r2SCAN run on TaN (tantalum nitride) (P-6m2, hexagonal), WC structure, under uniaxial compressive stress along [10-10] finished: Ta-N bond length (most elongated or least shortened bond) under a compressive strain of 10% = 2.232 angstrom, Ta-N bond length (most elongated or least shortened bond) under a compressive strain of 12% = 2.237 angstrom, Ta-N bond length (most elongated or least shortened bond) under a compressive strain of 14% = 2.243 angstrom, Ta-N bond length (most elongated or least shortened bond) under a compressive strain of 16% = 2.252 angstrom, Ta-N bond length (most elongated or least shortened bond) under a compressive strain of 16.6% = 2.255 angstrom, Ta-N bond length (most elongated or least shortened bond) under a compressive strain of 18% = 2.265 angstrom